Simulation summary

r²SCAN predicts that tetragonal lithium yttrium fluoride has a crystallographic density D_x of 4.00 g/cc, an energy above the convex hull of competing phases of -10 meV/atom and an E_coh of 5.59 eV per atom. Experiment gives LiYF4 (I41/a) a density of 3.99 g/cm³ (scheelite, 300 K).
r²SCAN predicts that AlNaH2 (space group C2/m) has a crystallographic density D_x of 1.21 g/cc, an energy above the convex hull of competing phases of 77 meV/atom and an E_coh of 2.48 eV per atom.
r²SCAN predicts that PdNiCo2Mn4 (space group P4/mmm) has a crystallographic density D_x of 8.22 g/cc, an E_coh of 4.12 eV per atom and a DOS at the Fermi level of 0.41 per eV per atom.
r²SCAN predicts that ordered Cs0.5Rb0.5Se (space group Imm2) has a crystallographic density D_x of 3.40 g/cc, an energy above the convex hull of competing phases of 19 meV/atom and an E_coh of 2.73 eV per atom.
r²SCAN predicts that NaLiSc2O4 (space group Pmma) has a crystallographic density D_x of 3.56 g/cc, an energy above the convex hull of competing phases of 54 meV/atom and an E_coh of 5.89 eV per atom.
r2SCAN+D4 predicts that LaTeBr (space group P4/nmm) has a crystallographic density D_x of 6.25 g/cc and an energy above the convex hull of competing phases of 29 meV/atom.
GGA-PBE predicts that Sc3Y4As3 (space group P63mc) has a crystallographic density D_x of 4.91 g/cc, an energy above the convex hull of competing phases of 62 meV/atom, an E_coh of 4.68 eV per atom and a DOS at the Fermi level of 0.91 per eV per atom.
r2SCAN+rVV10 gives barium monosilicide (BaSi) (space group Cmcm) a crystallographic density D_x of 4.42 g/cc, an energy above the convex hull of competing phases of -27 meV/atom, an E_coh of 4.08 eV per atom and a DOS at the Fermi level of 0.25 per eV per atom. Experimentally, it has a density of 4.433 g/cm³ (X-ray).
r²SCAN gives AlCuHf (space group Cmcm) a crystallographic density D_x of 9.43 g/cc, an E_coh of 5.02 eV per atom and a DOS at the Fermi level of 0.52 per eV per atom.
r2SCAN+U predicts that trinickel tellurate (Ni3TeO6) (space group P1) has a crystallographic density D_x of 6.24 g/cc and an energy above the convex hull of competing phases of 30 meV/atom.
r²SCAN predicts that PbIrLi2 (space group F-43m) has a crystallographic density D_x of 10.60 g/cc, an energy above the convex hull of competing phases of 91 meV/atom, an E_coh of 3.49 eV per atom and a DOS at the Fermi level of 0.40 per eV per atom.
r²SCAN predicts that CdCuMg3Sm (space group Cmmm) has a crystallographic density D_x of 5.04 g/cc, an energy above the convex hull of competing phases of 47 meV/atom and a DOS at the Fermi level of 0.48 per eV per atom.
GGA-PBE gives AlLi3K2Se4 (space group C222) a crystallographic density D_x of 2.99 g/cc, an energy above the convex hull of competing phases of -27 meV/atom and an E_coh of 3.30 eV per atom.
r²SCAN predicts that Fe2Ge3As3 (space group C2) has a crystallographic density D_x of 5.48 g/cc and an E_coh of 3.58 eV per atom.
r²SCAN predicts that LaEu2Pt7B2 (space group R-3m) has a crystallographic density D_x of 14.73 g/cc, an energy above the convex hull of competing phases of 23 meV/atom, an E_coh of 5.98 eV per atom and a DOS at the Fermi level of 0.39 per eV per atom.
r²SCAN gives rhenium tetraphosphide (ReP4) (space group Pbca) a crystallographic density D_x of 6.54 g/cc, an energy above the convex hull of competing phases of -69 meV/atom and an E_coh of 4.62 eV per atom. In the lab, it shows a density of 6.6 g/cm³ (orthorhombic, 298 K, X-ray density).
GGA-PBE predicts that U2Na3Sb3 (space group P63/mcm) has a crystallographic density D_x of 6.55 g/cc, an energy above the convex hull of competing phases of 76 meV/atom, an E_coh of 3.25 eV per atom and a DOS at the Fermi level of 1.20 per eV per atom.
r²SCAN gives ThNi2Be2 (space group I4/mmm) a crystallographic density D_x of 8.64 g/cc, an energy above the convex hull of competing phases of 123 meV/atom, an E_coh of 4.83 eV per atom and a DOS at the Fermi level of 0.71 per eV per atom.
r2SCAN+U predicts that MoO(PO4) (space group P4/n) has a crystallographic density D_x of 4.18 g/cc and an energy above the convex hull of competing phases of -22 meV/atom. Experiment gives MoO(PO4) (P4/n) a density of 4.19 g/cm³ (single crystal, X-ray density, X-ray diffraction).
r²SCAN gives LiInTe2 (space group I4/mcm) a crystallographic density D_x of 5.20 g/cc, an energy above the convex hull of competing phases of 153 meV/atom and an E_coh of 2.76 eV per atom. When LiInTe2 (tetragonal, I-42d) is measured, the density is 4.87 g/cm³.
r2SCAN+rVV10 predicts that CsSbS2 (space group Pbcn) has a crystallographic density D_x of 3.76 g/cc and an E_coh of 3.28 eV per atom.
r2SCAN+D4 predicts that (CH3N2S)(SCN) (space group P1) has a crystallographic density D_x of 1.56 g/cc and an energy above the convex hull of competing phases of 317 meV/atom.
r2SCAN+U predicts that Fe4MnBaO8 (space group P3) has a crystallographic density D_x of 5.11 g/cc and an energy above the convex hull of competing phases of 49 meV/atom.
r2SCAN+rVV10 predicts that Na3WBr6 (space group R-3) has a crystallographic density D_x of 4.35 g/cc, an energy above the convex hull of competing phases of 90 meV/atom and an E_coh of 3.28 eV per atom.